Calculated properties

When bcc V (11-20) (10.7 Å thick) is calculated with DFT-HSE06, the computed E_gap is 0.00 eV. In experiments on bulk V (Im-3m), the band gap is 0 eV (a metal, no gap).
When ordered Cd0.25Zn0.75Te (0 1 0) (Cm, No. 8) (10.9 Å thick) is calculated with r2SCAN+D4, the E_vac − E_VBM is 5.45 eV.
We ran DFT-PBEsol on Ir3RhIn4 (I4/mmm) and found that its lowest q = 0 optical phonon frequency ν_opt (minus sign if imaginary) is 78.02 cm-1.
When a (110) film of Ca5Zn4Ge (about 10 Å thick (on the ordered crystal's own axes), with Sr for the outermost Ca) is calculated with DFT-HSE06, the work function φ is 2.75 eV.
We ran r2SCAN+D3(BJ)-ATM on SrV3O7 (Pmmn, No. 59) and found that its highest spin moment of any atom is 0.779 Bohr magnetons.
When a neutral zinc vacancy defect (Vac_Zn) in LaAgZn2 (Fm-3m, No. 225) (pure-element reservoirs, 32-atom supercell) is calculated with DFT (LDA) (remark: doubtful: it includes the strain energy of another functional's geometry), the E_f is 0.76 eV.
When TiNbCN (I41md, No. 109) is calculated with DFT-PBEsol, the computed E_gap is 0.00 eV.
We ran SevenNet-0 (machine-learned potential) on gold incorporated on the zinc sublattice (Au_Zn) (site 1 of 4) in Cd3HgZn4S8 (Pm, No. 6) (1 of 8 replaced) and found that its ΔE_sub is 1.80 eV.
We ran DFT-PBEsol on Hf2N (P-3m1, No. 164) and found that its formation energy from the elements is -1.33 eV per atom.
When a neutral selenium vacancy defect (Vac_Se) (next to 1 Cd and 3 Hg) in BeCdHg6Se8 (P-42m, No. 111) (pure-element reservoirs, 32-atom supercell) is calculated with DFT-PBEsol, the E_f is 1.78 eV.
We ran r2SCAN+D3(BJ) on SnPt2STe4Se (Cm, No. 8) and found that its average distance between Se and its 3 nearest neighbours is 2.682 Å and its average distance between Te and its 3 nearest neighbours is 2.757 Å.
We ran DFT-PBEsol on a (001)-oriented slab of Mg5In2Sn2 (approximately 12 Å thick, indexed in the ordered unit cell, with Al on the outermost In sites) (remark: doubtful) and found that its density of states within about 0.2 eV of the Fermi energy is 0.379 states/eV per atom.
When a (001) film of Ba2CuP2O8 (about 13 Å thick, with Se for the outermost O) is calculated with HISS, the highest spin moment of any atom is 0.790 Bohr magnetons.
We ran DFT-PBEsol on a neutral native chromium interstitial (Cr_i) in CrPd5P (P4/mmm, No. 123) (periodic cell with 28 atoms) and found that its density of states within about 0.4 eV of the Fermi energy is 0.672 states/eV per atom, its spin polarization near the Fermi level is 67.63 %, its total magnetization of the cell is 17.98 Bohr magnetons and its highest spin moment of any atom is 3.299 Bohr magnetons.
We ran PET-OMAD-S (machine-learned potential) on silver incorporated on the gold sublattice (Ag_Au) (next to 6 Al and 3 Sc) in ScAuAl (P-62c, No. 190) (1 of 12 replaced) and found that its ΔE_sub is 1.14 eV.
When ZnAlSbTe (11-20) (R3m, No. 160) (8.7 Å thick) is calculated with HSE12, the E_vac − E_VBM is 5.64 eV.
We ran mBEEF on Ca substituting for Pt in PtCoO2 (R-3m) (7.69% Ca) and found that its density of states within about 0.4 eV of the Fermi energy is 0.141 states/eV per atom.
When zirconium incorporated on the titanium sublattice (Zr_Ti) in TiIrRhGa (I-4m2, No. 119) (1 of 8 replaced) is calculated with DFT-PBEsol, the density of states within about 0.4 eV of the Fermi energy is 0.295 states/eV per atom.
When Au2AgInSb (P3m1, No. 156) is calculated with DFT (LDA), the density of states within about 0.2 eV of the Fermi energy is 0.369 states/eV per atom.
We ran r2SCAN+SOC on Cu2CdSiS2Se2 (Fmm2, No. 42) and found that its electron effective mass m* is 0.17 m₀.
We ran MACE-MPA-0 (machine-learned potential) on Sr2MgS2I2 (I4/mmm, No. 139) and found that its bulk modulus B_0 is 36 GPa.
We ran DFT-r2SCAN on Pt3Au2Cu2 (P-1) and found that its density of states within about 0.4 eV of the Fermi energy is 0.610 states/eV per atom.
We ran DFT-HSE06 on a neutral O vacancy (next to 3 Zr) in PbZrO3 (P21/c) (40-atom cell) and found that its computed width of the largest electronic gap close to E_F is 2.074 eV and its computed energy separation between the highest filled and lowest empty states is 1.783 eV.
We ran SevenNet-0 (machine-learned potential) on SrBeAsH (P3m1) and found that its C44 is 30.99 GPa, its Poisson's ratio (Voigt–Reuss–Hill average) is 0.301, its isotropic aggregate V_P is 4.999 km/s, its polycrystalline transverse sound velocity is 2.666 km/s and its elastic Debye temperature θ_D is 347.0 K.